First-principles data

According to r²SCAN, TaIr on H-terminated diamond(111) has an interfacial energy of 1.68 J/m².

At the r²SCAN level, InGaAs₂ (110) contacted by YGe shows an interfacial energy of -0.36 J/m².

At the r²SCAN level, PdGe on β-Ga2O3(001) shows an interfacial energy of 1.47 J/m².

According to r²SCAN, ZrN on GaN(10-10) has an interfacial energy of 0.56 J/m².

According to r²SCAN, Si (110) contacted by NbNi₃ has an interfacial energy of -0.11 J/m².

At the r²SCAN level, CdS (0001) contacted by Nb₃Pt shows an interfacial energy of 0.13 J/m².

At the r²SCAN level, ZrIr3 on GaAs(001) shows an interfacial energy of 0.34 J/m².

At the r²SCAN level, 4H-SiC (0001) contacted by NbRh shows an interfacial energy of 0.41 J/m².